Ta2WMo3 (Cmmm) | r²SCAN | DOS at the Fermi level (SOC included): 0.45 per eV per atom
BiIn<sub>3</sub> (I4/mmm) | r²SCAN+rVV10 | DOS at the Fermi level (SOC included): 0.41 per eV per atom
Ga<sub>2</sub>PdPt<sub>2</sub>Y (P-3m1) | r²SCAN | DOS at the Fermi level (SOC included): 0.38 per eV per atom
Ba<sub>6</sub>BrI<sub>3</sub>Sb<sub>2</sub> (C2/m) | r²SCAN+rVV10 | DOS at the Fermi level (SOC included): 0.40 per eV per atom
Co<sub>3</sub>SiTa<sub>2</sub> (P6<sub>3</sub>/mmc) | r²SCAN | DOS at the Fermi level (SOC included): 0.92 per eV per atom | E<sub>coh</sub> (SOC): 6.00 eV/atom
Hf5Mn7 (P-3m1) | r²SCAN | DOS at the Fermi level (SOC included): 0.87 per eV per atom | E<sub>coh</sub> (SOC): 4.51 eV/atom
Fe<sub>3</sub>IrTi<sub>2</sub> (P6<sub>3</sub>/mmc) | r²SCAN | DOS at the Fermi level (SOC included): 0.90 per eV per atom | E<sub>coh</sub> (SOC): 5.27 eV/atom
Ba<sub>3</sub>Bi<sub>2</sub>Pd<sub>4</sub> (C2/m) | r²SCAN+rVV10 | DOS at the Fermi level (SOC included): 0.24 per eV per atom